Computed values

Sc5Se4 in I4/m / r²SCAN / states at the Fermi level 0.67 per eV per atom
TaRuSr2O6 in C2/m / r²SCAN / states at the Fermi level 0.27 per eV per atom
Ga8FeSc2 in P4/mmm / r²SCAN / states at the Fermi level 0.30 per eV per atom
β-hafnium metal / r²SCAN / states at the Fermi level 1.79 per eV per atom
MgPdTi6S12 in C2/m / r²SCAN / states at the Fermi level 0.47 per eV per atom
Hf2TiTaN in P4/mmm / r²SCAN / states at the Fermi level 0.56 per eV per atom
CoYC in P4/mmm / r²SCAN / states at the Fermi level 0.34 per eV per atom
ordered Ta0.5Nb0.5Mn in Fm-3m / r²SCAN / states at the Fermi level 0.30 per eV per atom